Formula & Functional & Remark & E$_{ads}$ (vs. isolated atom, negative = bound) [eV] \\
\hline
single titanium atom on the ruthenium (0001) surface covered by a full monolayer of hydrogen at fcc hollow sites & RPBE & the same calculation in r2SCAN+rVV10 missed its lab check on metal adatoms & -4.655 \\
lone Mo adatom on two epitaxial Ru monolayers strained to the in-plane lattice of the underlying Cu(111) & RPBE & the same calculation in r2SCAN+rVV10 missed its lab check on metal adatoms; the adatom is partly embedded, or the surface buckles under it; probably depends on the cell's size; the added element's arrangement is assumed & -4.773 \\
isolated Ta atom on TiN(111) capped with a complete layer of O on the lattice sites of the next N layer & RPBE & the same calculation in r2SCAN+rVV10 missed its lab check on metal adatoms; an idealized termination & -5.280 \\
isolated Ru adatom on Ta(110) whose top layer contains Cr at a fraction of 1/4 & RPBE & the same calculation in r2SCAN+rVV10 missed its lab check on metal adatoms; the added element's arrangement is assumed & -6.446 \\
single Cu adatom on fcc Co(100) & r2SCAN+rVV10 & this method missed its lab check on metal adatoms & -3.336 \\
a single Cu adatom on Hf(0001) & r2SCAN+rVV10 & this method missed its lab check on metal adatoms; the slab's magnetism may be an artefact & -3.965 \\
isolated Mo adatom on W(110) whose top layer contains Ga at a fraction of 1/4 & DFT-PBEsol & the same calculation in r2SCAN+rVV10 missed its lab check on metal adatoms; the added element's arrangement is assumed & -5.789 \\
isolated Cl adatom on Ti(0001) & r2SCAN+rVV10 & not checked against measurements & -5.209 \\